Calculated properties

Co(CO)3(NO) adsorbate on the (0001) surface of α-quartz SiO2 with a geminal silanol coverage of 9.7 per nm², coverage 0.70 per nm², intact | ωB97M-V//r2SCAN+rVV10 (remark: the same calculation in r2SCAN+rVV10 missed its lab check) | adsorption energy, negative when adsorption is favourable: -0.50 eV
NH3 on the (111) surface of molybdenum | rev-vdW-DF2 (remark: this method missed its lab check) | surface binding energy of the adsorbate, Eb (negative if bound): -1.09 eV
B2H6 adsorbed on fluorinated monoclinic HfO2(001) with 7.6 bridging F per nm², coverage 0.95 per nm², intact | HSE06-D3//r2SCAN+rVV10 (remark: not checked against measurements; one of several forms of this termination; the surface is metastable, as it has a lower form; at best metastable, as a reacted form is lower in r2SCAN+rVV10) | adsorption energy, negative when adsorption is favourable: -0.57 eV
Co(CO)4 surface species on a CoSi2(111) slab with silicon termination | r2SCAN+rVV10//rev-vdW-DF2 (remark: the same calculation in rev-vdW-DF2 missed its lab check) | surface binding energy of the adsorbate, Eb (negative if bound): -2.08 eV | ΔEf [Co(s), CH4(g), H2O(g), H2(g) reference]: 7.75 eV
H2O on wurtzite ZnO(0001) hydroxylated with 5.6 bridging OH per square nanometre, coverage 0.92 per nm², intact | rev-vdW-DF2//r2SCAN+rVV10 (remark: not checked against measurements; the slab has an unscreened polarization field; a bond of the surface opens) | adsorption energy, negative when adsorption is favourable: -1.10 eV
(3-aminopropyl)triethoxysilane adsorbed on β-Si3N4(0001) with 6.0 F and 6.0 NH per nm², coverage 0.67 per nm², intact | rev-vdW-DF2//r2SCAN+rVV10 (remark: not checked against measurements) | adsorption energy, negative when adsorption is favourable: -0.81 eV
F-precovered Ir(111) (11.6 F per nm²) with adsorbed N2H4, 1.03 nm² cell | r2SCAN+rVV10//rev-vdW-DF2 (remark: the same calculation in rev-vdW-DF2 missed its lab check on clean surfaces) | surface binding energy of the adsorbate, Eb (negative if bound): -4.68 eV | shift in adsorption energy vs. the clean surface (positive if weaker): -2.69 eV
NF3 adsorbed on Si(111), with one H on each top Si atom, coverage 0.87 per nm², intact | HSE06-D3//r2SCAN+rVV10 (remark: not checked against measurements; at best metastable, as a reacted form is lower in r2SCAN+rVV10) | adsorption energy, negative when adsorption is favourable: -0.10 eV
Al(Me-amd)(CH3)2 adsorbed on Ru(0001), Me-amd: N,N'-dimethylacetamidinate | r2SCAN+rVV10//rev-vdW-DF2 (remark: the same calculation in rev-vdW-DF2 missed its lab check; a bond is so stretched that an adsorbate may be little more than its pieces; some starts fell apart, so it may be short-lived) | surface binding energy of the adsorbate, Eb (negative if bound): -3.17 eV | ΔEf [Al(s), CH4(g), NH3(g), H2(g) reference]: 2.08 eV
SiMe3(NEt2) adsorbed on diamond(100)-(2×1), with one H on each dimer atom, coverage 0.99 per nm², intact | rev-vdW-DF2//r2SCAN+rVV10 (remark: not checked against measurements) | adsorption energy, negative when adsorption is favourable: -0.51 eV
(benzene)(1,3-cyclohexadiene)ruthenium adsorbed on Si0.5Ge0.5(100)-(2×1), with one H on each dimer atom, coverage 0.82 per nm², intact | HSE06-D3//r2SCAN+rVV10 (remark: not checked against measurements; one random arrangement of the alloy; at best metastable, as a reacted form is lower in r2SCAN+rVV10) | adsorption energy, negative when adsorption is favourable: -0.74 eV
SiMe2(NMe2)2 adsorbed on bare α-Al2O3(0001), coverage 0.73 per nm², intact | ωB97M-V//r2SCAN+rVV10 (remark: not checked against measurements; at best metastable, as a reacted form is lower in r2SCAN+rVV10) | adsorption energy, negative when adsorption is favourable: -2.61 eV
Mo(CO)6 on clean amorphous InGaZnO4, coverage 0.86 per nm², intact | RPBE-D3//r2SCAN+rVV10 (remark: not checked against measurements; one small patch, and a learned potential made the glass) | adsorption energy, negative when adsorption is favourable: -0.82 eV
iPrOH adsorbed on bare Cu(111), coverage 1.14 per nm², intact | rev-vdW-DF2 (remark: the same calculation in r2SCAN+rVV10 missed its lab check) | adsorption energy, negative when adsorption is favourable: -0.54 eV
Ti(OiPr)4 adsorbed on a free monolayer of h-BN, coverage 0.74 per nm², intact | ωB97M-V//r2SCAN+rVV10 (remark: not checked against measurements) | adsorption energy, negative when adsorption is favourable: -1.07 eV
Hf(NMe2)4 adsorbed on bare rutile SnO2(110), coverage 0.78 per nm², intact | rev-vdW-DF2//r2SCAN+rVV10 (remark: not checked against measurements; the gap nearly closes, so it's sensitive to the cell and method; depends on the slab's thickness) | adsorption energy, negative when adsorption is favourable: -3.79 eV
MgCp2 adsorbed on bare NiSi(010), in the setting Pnma, whose b is the shortest axis, coverage 0.89 per nm², intact | r2SCAN+rVV10 (remark: not checked against measurements; partly dissociated, with a bond stretched by over 18%; the thin slab distorts; the surface is metastable, as it has a lower form; at best metastable, as a reacted form is lower in r2SCAN+rVV10) | adsorption energy, negative when adsorption is favourable: -1.73 eV
Zr(NEtMe)4 adsorbed on bare Pt(111), coverage 0.60 per nm², intact | rev-vdW-DF2 (remark: the same calculation in r2SCAN+rVV10 missed its lab check) | adsorption energy, negative when adsorption is favourable: -3.58 eV
ethanol/Ta(110) adsorption system with a clean substrate surface, coverage 0.81 per nm², intact | rev-vdW-DF2 (remark: the same calculation in r2SCAN+rVV10 missed its lab check; at best metastable, as a reacted form is lower in r2SCAN+rVV10) | adsorption energy, negative when adsorption is favourable: -1.01 eV
Mo((CH3)3CN)2(N(CH3)2)2 adsorbed on Si-terminated hexagonal MoSi2(10-11) | r2SCAN+rVV10//rev-vdW-DF2 (remark: the same calculation in rev-vdW-DF2 missed its lab check; some starts fell apart, so it may be short-lived) | surface binding energy of the adsorbate, Eb (negative if bound): -2.81 eV | ΔEf [Mo(s), CH4(g), NH3(g), H2(g) reference]: 9.19 eV
AlCl3 adsorbed on hydroxylated hexagonal La2O3(0001) with 10.0 OH per nm², coverage 0.83 per nm², intact | HSE06-D3//r2SCAN+rVV10 (remark: not checked against measurements; partly dissociated, with a bond stretched by over 18%; one of several forms of this termination; counts from the monomer, though the vapour can be largely dimers; the surface is metastable, as it has a lower form; a bond of the surface opens) | adsorption energy, negative when adsorption is favourable: -4.31 eV
HfCl4 adsorbed on Ge(111)-(1×1)-H with monolayer H termination of the top Ge atoms, coverage 0.80 per nm², intact | HSE06-D3//r2SCAN+rVV10 (remark: not checked against measurements) | adsorption energy, negative when adsorption is favourable: -0.65 eV
CH3C(CH3)O on the (111) surface of nickel | RPBE//rev-vdW-DF2 (remark: the same calculation in rev-vdW-DF2 missed its lab check) | surface binding energy of the adsorbate, Eb (negative if bound): 0.46 eV | ΔEf (vs. CH4(g), H2O(g), H2(g)): 3.64 eV
H2O adsorbed on fluorinated monoclinic ZrO2(-111), with 18.0 F per nm², coverage 0.75 per nm², intact | r2SCAN+rVV10 (remark: not checked against measurements; the surface is metastable, as it has a lower form; a bond of the surface opens) | adsorption energy, negative when adsorption is favourable: -1.11 eV
N2 adsorbed on TiN(111) with a full monolayer of NH at the next N lattice sites, coverage 1.08 per nm², intact | vdW-DF2 (remark: not checked against measurements; an idealized termination) | adsorption energy, negative when adsorption is favourable: -0.13 eV
CH3Cl adsorbed on Si/Ti-terminated Ti5Si3(0001) | rev-vdW-DF2 (remark: this method missed its lab check; the program warned about an electronic state; some starts fell apart, so it may be short-lived) | surface binding energy of the adsorbate, Eb (negative if bound): -0.77 eV | ΔEf (vs. CH4(g), HCl(g), H2(g)): 0.08 eV
adsorbed bromine atom on Si-terminated TiSi2(111) (C54 phase) in the presence of 8.8 preadsorbed Si atoms per nm², 1.36 nm² cell | optB88-vdW//rev-vdW-DF2 (remark: the same calculation in rev-vdW-DF2 missed its lab check on clean surfaces) | surface binding energy of the adsorbate, Eb (negative if bound): -2.73 eV | shift in adsorption energy vs. the clean surface (positive if weaker): 0.11 eV
HNMe2 adsorbed on hydroxylated anatase TiO2(001), with 4.7 terminal OH per nm², coverage 0.78 per nm², intact | r2SCAN+rVV10 (remark: not checked against measurements; the real surface's reconstruction is left out; at best metastable, as a reacted form is lower in r2SCAN+rVV10) | adsorption energy, negative when adsorption is favourable: -1.17 eV
CH3CHCH2(ads) on CoSi(100) with Co/Si termination | rev-vdW-DF2 (remark: this method missed its lab check) | surface binding energy of the adsorbate, Eb (negative if bound): -1.32 eV | ΔEf [CH4(g)/H2(g) reference]: 1.51 eV
SiMe3(NMe2) adsorbed on a free monolayer of MoS2, coverage 0.72 per nm², intact | rev-vdW-DF2//r2SCAN+rVV10 (remark: not checked against measurements) | adsorption energy, negative when adsorption is favourable: -0.54 eV
BF3 adsorbed on bare β-Ga2O3(010), coverage 0.73 per nm², intact | rev-vdW-DF2//r2SCAN+rVV10 (remark: not checked against measurements; the surface is metastable, as it has a lower form) | adsorption energy, negative when adsorption is favourable: -2.06 eV
PH3 adsorbed on a bare Cu2O(111) slab, coverage 0.81 per nm², intact | rev-vdW-DF2//r2SCAN+rVV10 (remark: not checked against measurements; distant slab atoms move, so it may depend on the cell's size; the surface is metastable, as it has a lower form) | adsorption energy, negative when adsorption is favourable: -1.49 eV